Computed values

Within r²SCAN, CaScSe2 (R-3m, rhombohedral) is found to have a calculated energy gap of 0.00 eV.

Within DFT-LDA, La2PAs (R-3m, rhombohedral) is found to have a calculated energy gap of 0.00 eV.

In the lab, unstrained Ga0.5In0.5P (CuPt-ordered, R3m) shows a band gap of 1.85 eV (298 K, ordered alloy, smallest gap observed). Within HSE, CuPt-type InGaP2 (+3% biaxial strain in the (10-10) plane, other dimensions held) is found to have a calculated energy gap of 1.07 eV.

Within HSE06+D3(BJ), Ta2Sn2S7Se (P3m1, trigonal) (+0.75% uniaxial strain along [11-20]) is found to have a calculated energy gap of 0.00 eV.

Within HISS, MgPd5 (Cmmm, orthorhombic) (+1.2% biaxial strain in the (001) plane) is found to have a calculated energy gap of 0.00 eV.

Within r²SCAN, Ra4SbP3H4 (R3m, rhombohedral) is found to have a calculated energy gap of 1.04 eV.

In the lab, unstrained Pd2Si (P-62m) shows a band gap of 0 eV (a metal, no gap). Within HSE, Pd2Si (Immm) (on the lattice of Cu2Si) is found to have a calculated energy gap of 0.00 eV.

Within HSEsol, SbTe5 (P2/m, monoclinic) is found to have a calculated energy gap of 0.00 eV.